First-principles data

triclinic K4Mo3O7(O2)4·2H2O (P-1, No. 2) | r²SCAN | avg. Bader charge (K): 0.90 e | avg. Bader charge (Mo): 2.74 e | avg. Bader charge (O): -0.84 e | avg. Bader charge (H): 0.62 e
monoclinic Na5NpS5 (C2/m, No. 12) | r²SCAN | avg. Bader charge (Na): 0.86 e | avg. Bader charge (Np): 2.08 e | avg. Bader charge (S): -1.27 e
tetragonal Ge4MgPd3Sr2 (P-4m2, No. 115) | r²SCAN | avg. Bader charge (Sr): 1.39 e | avg. Bader charge (Mg): 1.53 e | avg. Bader charge (Pd): -0.82 e | avg. Bader charge (Ge): -0.47 e
Ti4PS5 (C2/m) | r²SCAN | avg. Bader charge (Ti): 1.71 e | avg. Bader charge (P): -1.58 e | avg. Bader charge (S): -1.05 e
LaZn (Pnma) | r²SCAN | avg. Bader charge (La): 0.98 e | avg. Bader charge (Zn): -0.98 e
orthorhombic potassium magnesium trichloride | r²SCAN | avg. Bader charge (K): 0.88 e | avg. Bader charge (Mg): 1.75 e | avg. Bader charge (Cl): -0.88 e
trigonal GaInLa2Ni4 (P-3m1, No. 164) | r²SCAN | avg. Bader charge (La): 1.40 e | avg. Bader charge (Ni): -0.63 e | avg. Bader charge (In): -0.08 e | avg. Bader charge (Ga): -0.20 e
orthorhombic F19Fe10O (Amm2, No. 38) | r²SCAN+U | avg. Bader charge (Fe): 1.65 e | avg. Bader charge (O): -1.23 e | avg. Bader charge (F): -0.80 e
tetragonal LaPRh (I4_1md, No. 109) | r²SCAN | avg. Bader charge (La): 1.61 e | avg. Bader charge (Rh): -0.70 e | avg. Bader charge (P): -0.91 e
hexagonal Au7Gd3Sn3 (P6_3/m, No. 176) | r²SCAN | avg. Bader charge (Gd): 1.70 e | avg. Bader charge (Au): -0.82 e | avg. Bader charge (Sn): 0.22 e
Nb2Mo4Ge3C3 (C2/c) | r²SCAN | avg. Bader charge (Nb): 1.46 e | avg. Bader charge (Mo): 0.94 e | avg. Bader charge (Ge): -0.63 e | avg. Bader charge (C): -1.60 e
monoclinic AlCe3 | r²SCAN | avg. Bader charge (Ce): 0.38 e | avg. Bader charge (Al): -1.14 e
HgPdTeO6 (P-31c) | r²SCAN | avg. Bader charge (Hg): 1.28 e | avg. Bader charge (Pd): 1.53 e | avg. Bader charge (Te): 3.35 e | avg. Bader charge (O): -1.03 e
monoclinic Al11LaMn (C2/m, No. 12) | r²SCAN | avg. Bader charge (La): 1.29 e | avg. Bader charge (Mn): -1.09 e | avg. Bader charge (Al): -0.02 e
monoclinic F6H2Rh (C2/c, No. 15) | r²SCAN+rVV10 | avg. Bader charge (Rh): 1.97 e | avg. Bader charge (H): 0.76 e | avg. Bader charge (F): -0.58 e
monoclinic Au3InPd6 (P2_1/m, No. 11) | r²SCAN | avg. Bader charge (Pd): -0.08 e | avg. Bader charge (Au): -0.11 e | avg. Bader charge (In): 0.83 e